Calculated properties

CsCl-type MgLa, uniaxial [001] strain of -2% by PBEsol => phonon contribution to the basal-plane electrical resistivity at 300 K 40.55 μΩ·cm, c-axis resistivity due to electron-phonon scattering at 300 K 40.96 μΩ·cm, dimensionless electron–phonon coupling λ_el-ph 0.514, electron MFP at 300 K 3.745 nm
intermetallic TaMo (space group P4/nmm) by r2SCAN => phonon contribution to the basal-plane electrical resistivity at 300 K 5.752 μΩ·cm, c-axis resistivity due to electron-phonon scattering at 300 K 6.756 μΩ·cm, dimensionless electron–phonon coupling λ_el-ph 0.310, electron MFP at 300 K 13.07 nm
vanadium niobium nitride (VNbN2) (space group P-6m2) by r2SCAN => phonon contribution to the basal-plane electrical resistivity at 300 K 22.62 μΩ·cm, c-axis resistivity due to electron-phonon scattering at 300 K 21.30 μΩ·cm, dimensionless electron–phonon coupling λ_el-ph 0.203, electron MFP at 300 K 11.61 nm
Be (space group P63/mmc) by PBEsol (remark: doubtful) => phonon contribution to the basal-plane electrical resistivity at 300 K 3.201 μΩ·cm, c-axis resistivity due to electron-phonon scattering at 300 K 4.203 μΩ·cm, dimensionless electron–phonon coupling λ_el-ph 0.170; vs experiment: resistivity = 3.13 μΩ cm (α, hcp, in the basal plane, 298 K), resistivity = 3.57 μΩ cm (along c, 298 K), electron–phonon coupling constant = 0.24 (empirical value)
Ti2AlC MAX phase (space group P63/mmc) by PBEsol => phonon contribution to the basal-plane electrical resistivity at 300 K 8.457 μΩ·cm, c-axis resistivity due to electron-phonon scattering at 300 K 33.58 μΩ·cm, dimensionless electron–phonon coupling λ_el-ph 0.153, electron MFP at 300 K 15.86 nm; vs experiment: resistivity = 36 μΩ cm (211 MAX phase, 300 K), resistivity = 23 μΩ cm (300 K)
hexagonal HfB2 by PBEsol => phonon contribution to the basal-plane electrical resistivity at 300 K 4.456 μΩ·cm, c-axis resistivity due to electron-phonon scattering at 300 K 5.551 μΩ·cm, dimensionless electron–phonon coupling λ_el-ph 0.124, electron MFP at 300 K 48.64 nm; vs experiment: resistivity = 10.6 μΩ cm (298 K), resistivity = 8.8 μΩ cm (hexagonal, 298 K)
ZrTiN2 (space group P4/mmm), 1 + 1 superlattice by PBEsol => phonon contribution to the basal-plane electrical resistivity at 300 K 21.27 μΩ·cm, c-axis resistivity due to electron-phonon scattering at 300 K 17.69 μΩ·cm, dimensionless electron–phonon coupling λ_el-ph 0.883, electron MFP at 300 K 3.425 nm
VNbCN (space group P3m1) by r2SCAN => phonon contribution to the basal-plane electrical resistivity at 300 K 27.84 μΩ·cm, c-axis resistivity due to electron-phonon scattering at 300 K 32.02 μΩ·cm, dimensionless electron–phonon coupling λ_el-ph 0.597, electron MFP at 300 K 3.947 nm